DFT results

Task: estimate the optB88-vdW//r2SCAN+rVV10 result for RuO4 adsorbed on a full inhibitor layer of pivalic acid (bound by tBuCOOH → C5H9O2* + ½ H2; 3.9 per nm²) on clean TiN(100) surface (supercell area of 1.78 nm²) (remark: not checked against measurements; its electronic state is in doubt; the adsorbed precursor is ionized, so this holds only at about one per cell; the reference layer relaxed to a lower form).
Answer: molecular adsorption energy (negative if bound) -1.06 eV

Task: estimate the HSE06-D3(BJ)//r2SCAN+rVV10 result for MoCl5 adsorbed on a full inhibitor layer of 3-hexyne (bound by hexyne + H* → C6H11*; 2.5 per nm²) on amorphous HfO2 surface with an OH density of 6.7 nm⁻² (supercell area of 1.19 nm²) (remark: not checked against measurements; one patch of a glass that a learned potential made; the adsorbed precursor is ionized, so this holds only at about one per cell).
Answer: molecular adsorption energy (negative if bound) -1.41 eV

Task: estimate the HSE06-D3(BJ)//r2SCAN+rVV10 result for H2O adsorbed on a full inhibitor layer of acetic acid (bound by AcOH + OH* → C2H3O2* + H2O; 3.9 per nm²) on amorphous Ta2O5 surface with an OH density of 4.7 nm⁻² (supercell area of 1.27 nm²) (remark: r2SCAN+rVV10 missed its lab check on layers' densities and losses; includes a rearrangement of the surface; one patch of a glass that a learned potential made; the reference surface relaxed to a lower form; the slab has a lower form).
Answer: molecular adsorption energy (negative if bound) -1.06 eV

Q: What does ωB97M-V//r2SCAN+rVV10 give for isopropoxodimethylaluminium adsorbed on non-crystalline Si3N4 with 4.3 surface NH2 and 4.3 surface NH per square nanometer (supercell area of 1.16 nm²) (remark: not checked against measurements; one patch of a glass that a learned potential made; the slab has a lower form)?
A: The molecular adsorption energy (negative if bound) is -2.00 eV.

Task: estimate the r2SCAN+rVV10 result for HfCl4 adsorbed on a full inhibitor layer of butanethiol (bound by BuSH → C4H9S* + H*; 2.5 per nm²), less one molecule per cell, on clean TiC(100) surface (supercell area of 1.21 nm²) (remark: not checked against measurements).
Answer: molecular adsorption energy (negative if bound) -2.95 eV

Task: estimate the rev-vdW-DF2//r2SCAN+rVV10 result for tetrakis(dimethylamido)hafnium adsorbed on a full inhibitor layer of HCOOH (bound by HCOOH → CHO2* + ½ H2; 7.6 per nm²) on clean Ru(0001) surface (supercell area of 1.57 nm²) (remark: not checked against measurements).
Answer: molecular adsorption energy (negative if bound) -0.80 eV

Q: What does r2SCAN+rVV10 give for tricarbonyl(trimethylenemethane)ruthenium adsorbed on Si(100)-(2×1), with one H on each dimer atom (1.18 nm² cell) (remark: not checked against measurements)?
A: The molecular adsorption energy (negative if bound) is -0.39 eV.

Q: What does r2SCAN+rVV10 give for isopropoxodimethylaluminium adsorbed on amorphous Al2O3 surface with an OH density of 7.2 nm⁻² (supercell area of 1.11 nm²) (remark: not checked against measurements; includes a surface proton's move; one patch of a glass that a learned potential made; the slab has a lower form)?
A: The molecular adsorption energy (negative if bound) is -2.67 eV.

Q: What does rev-vdW-DF2//r2SCAN+rVV10 give for (cyclopentadienyl)tris(dimethylamido)hafnium adsorbed on a full inhibitor layer of benzaldehyde (bound by benzaldehyde → C7H5O* + ½ H2; 2.0 per nm²), less one molecule per cell, on clean W(110) surface (supercell area of 1.48 nm²) (remark: not checked against measurements)?
A: The molecular adsorption energy (negative if bound) is -2.02 eV.

Q: What does r2SCAN+rVV10 give for MoOCl4 adsorbed on amorphous TiO2 surface with an OH density of 4.1 nm⁻² (supercell area of 1.46 nm²) (remark: not checked against measurements; one patch of a glass that a learned potential made)?
A: The molecular adsorption energy (negative if bound) is -1.25 eV.

Task: estimate the optB88-vdW//r2SCAN+rVV10 result for MoCl5 adsorbed on (101) surface of α-cristobalite SiO2 at a coverage of 4.9 NH2 nm⁻² (supercell area of 1.63 nm²) (remark: not checked against measurements; the slab has a lower form; the surface is metastable, as it has a lower form).
Answer: molecular adsorption energy (negative if bound) -1.64 eV

Task: estimate the rev-vdW-DF2//r2SCAN+rVV10 result for tricarbonyl(trimethylenemethane)ruthenium adsorbed on a full inhibitor layer of aniline (bound by aniline → C6H6N* + ½ H2; 2.0 per nm²) on clean Co(0001) surface (supercell area of 1.47 nm²) (remark: not checked against measurements; it binds more strongly between the inhibitors; the inhibitors move aside, over an unknown barrier).
Answer: molecular adsorption energy (negative if bound) -0.38 eV